DFT results

| crystal | symmetry | system | method | remark | result |
|---|---|---|---|---|---|
| Sc4SiTe3 | I4/mmm | Ni substituting for Si, 1 in 4 | r2SCAN | - | energy of substitution 1.4 eV |
| Hf$_3$TiN | Pm$\bar{3}$m, #221 | - | SevenNet-0 (machine-learned potential) | - | longitudinal acoustic velocity (polycrystalline average) 4.660 km/s; S-wave velocity of the polycrystalline material 2.105 km/s; Debye temperature from elastic wave velocities 269.4 K |
| SrZrSe3 | Pnma | Cl substituting for Se (next to 3 Zr), 1 in 24 | r2SCAN | - | cell length a 9.047 Å; lattice parameter b 3.979 Å; lattice constant c 14.52 Å; mean dopant–neighbour distance over the 3 closest atoms 2.778 Å; change in average atomic volume -0.459 % |
| Pd$_5$In | R32, #155 | Au atom occupying a Pd lattice site (AuPd) (next to 2 In and 10 Pd), 1 in 20 | HSE12 | doubtful | DOS near E$_F$ (about ±0.4 eV) 0.322 states/eV per atom |
| V$_3$Cr$_3$Mn$_2$ | Pmmm, #47 | - | SOGGA | - | DOS near E$_F$ (about ±0.4 eV) 0.636 states/eV per atom |
| HfTa$_3$V$_4$C$_8$ | Pm, #6 | - | OFR2 | - | DOS near E$_F$ (about ±0.4 eV) 0.432 states/eV per atom |
| In6Te4SeS3 | P1 | - | r2SCAN | - | DOS near E$_F$ (about ±0.4 eV) 0.230 states/eV per atom |
| LaPdSn(001) slab | Pnma, #62 | 15.8 Å film | PBEsol | - | calculated E$_{gap}$ 0.0 eV |
| BiAs3S6 | P21/m | - | PET-OMAD-S+D3(BJ) (machine-learned potential) | - | bulk modulus K 45 GPa |
| Sr$_2$CaAg$_3$(11$\bar{2}$0) slab | P$\bar{3}$m1, #164 | 8.0 Å film | PBEsol | - | DOS near E$_F$ (about ±0.2 eV) 0.740 states/eV per atom |
| NbSe$_2$ (niobium diselenide) | P6$_3$/mmc, #194 | Pt atom occupying a Nb lattice site (PtNb) (site 2 of 2), 1 in 16 | r²SCAN+D3(BJ) | doubtful: the cells may differ in a second way, such as a distortion that only some of them made, so their differences needn't come from the stated change | energy of substitution 2.4 eV |
| Nb$_5$Cu(110) slab | P4/mmm, #123 | 7.0 Å film | HSE06 | - | work function φ 4.6 eV |
| Pt$_6$NiZn$_2$ | Fmmm, #69 | neutral Pt vacancy (VPt) (next to 1 Ni, 8 Pt and 3 Zn), 27-atom cell, from the pure elements | LDA | doubtful: it includes the strain energy of another functional's geometry | formation energy E$_f$ 2.1 eV |
| Al8 Ga1 In1 N10 | P4/m, tetragonal | - | PBEsol | - | atomic volume 9 Å^3/atom |
| Ba$_4$CaInAl$_5$ | P$\bar{6}$m2, #187 | Hg atom occupying an Al lattice site (HgAl) (4-fold site), 1 in 20 | PBEsol | - | DOS near E$_F$ (about ±0.4 eV) 0.645 states/eV per atom |
| Al₄GaInSb₆ | Pm, #6 | neutral Al antisite on the In site, 48-atom host supercell, chemical potentials taken from the elemental phases | PBEsol+D3(BJ) | doubtful: it includes the strain energy of another functional's geometry | formation energy E$_f$ 0.0 eV |